Calculated properties

antipolar orthorhombic (Pbca) Hf0.5Zr0.5O2 doped with 9.38 cat.% Ce, zero stress, one Zr15Hf14Ce3O64 special quasirandom structure (SQS)
functional: r2SCAN+rVV10
average AIM (Bader) charge of Ce: 2.41 e
average AIM (Bader) charge of Hf: 2.73 e
average AIM (Bader) charge of Zr: 2.69 e
average AIM (Bader) charge of O: -1.34 e

Ce-doped polar orthorhombic ZrO2 (Pca2₁) with Ce on 6.25% of cation sites, (001) film, +3% biaxial strain, one Zr30Ce2O64 SQS
functional: r2SCAN+rVV10
average AIM (Bader) charge of Ce: 2.42 e
average AIM (Bader) charge of Zr: 2.69 e
average AIM (Bader) charge of O: -1.34 e

monoclinic (P21/c) HfO2 with Ce on 6.25% of the cation sites, clamped to the polar phase's (111) plane at +1% biaxial strain, in its own lowest orientation, one quasi-random Hf30Ce2O64 cell
functional: r2SCAN+rVV10
remark: the monoclinic phase is strongly distorted
average AIM (Bader) charge of Ce: 2.42 e
average AIM (Bader) charge of Hf: 2.73 e
average AIM (Bader) charge of O: -1.36 e

polar orthorhombic (Pca21) Hf0.5Zr0.5O2 with Ce on 12.5% of the cation sites, stress-free, one quasi-random Hf14Zr14Ce4O64 cell
functional: r2SCAN+rVV10
average AIM (Bader) charge of Ce: 2.41 e
average AIM (Bader) charge of Hf: 2.73 e
average AIM (Bader) charge of Zr: 2.69 e
average AIM (Bader) charge of O: -1.34 e

Ce-doped tetragonal Hf0.5Zr0.5O2 (P42/nmc) with 12.5% of the cation sites substituted, epitaxially strained to the (001) plane of the polar phase at 0% biaxial strain, in its own lowest-energy orientation, single Hf14Zr14Ce4O64 SQS
functional: r2SCAN+rVV10
average AIM (Bader) charge of Ce: 2.42 e
average AIM (Bader) charge of Hf: 2.73 e
average AIM (Bader) charge of Zr: 2.70 e
average AIM (Bader) charge of O: -1.34 e

Ce-doped o-ZrO2 (Pca2₁) at 12.5% of the cation sites, with the dopants layered in successive adjacent cation planes perpendicular to b, relaxed lattice, Zr28Ce4O64 simulation cell
functional: r2SCAN+rVV10
average AIM (Bader) charge of Ce: 2.42 e
average AIM (Bader) charge of Zr: 2.69 e
average AIM (Bader) charge of O: -1.33 e

polar orthorhombic (Pca21) Hf0.5Zr0.5O2 with Ce on 6.25% of the cation sites, (001) film at -3% biaxial strain, one quasi-random Hf15Zr15Ce2O64 cell
functional: r2SCAN+rVV10
average AIM (Bader) charge of Ce: 2.40 e
average AIM (Bader) charge of Hf: 2.72 e
average AIM (Bader) charge of Zr: 2.68 e
average AIM (Bader) charge of O: -1.34 e

antipolar orthorhombic (Pbca) ZrO2 with Ce on 37.5% of the cation sites, stress-free, one quasi-random Zr20Ce12O64 cell
functional: r2SCAN+rVV10
remark: the antipolar phase is strongly distorted
average AIM (Bader) charge of Ce: 2.41 e
average AIM (Bader) charge of Zr: 2.69 e
average AIM (Bader) charge of O: -1.29 e

antipolar orthorhombic (Pbca) Hf0.5Zr0.5O2 doped with 18.8 cat.% Ce, zero stress, one Hf13Zr13Ce6O64 special quasirandom structure (SQS)
functional: r2SCAN+rVV10
average AIM (Bader) charge of Ce: 2.41 e
average AIM (Bader) charge of Hf: 2.73 e
average AIM (Bader) charge of Zr: 2.69 e
average AIM (Bader) charge of O: -1.33 e

P21/c HfO2 with 12.5% of the cations replaced by Ce, epitaxially strained to the (111) plane of the polar phase at 0% biaxial strain, in its own lowest-energy orientation, single Hf28Ce4O64 SQS
functional: r2SCAN+rVV10
remark: the monoclinic phase is strongly distorted
average AIM (Bader) charge of Ce: 2.42 e
average AIM (Bader) charge of Hf: 2.73 e
average AIM (Bader) charge of O: -1.35 e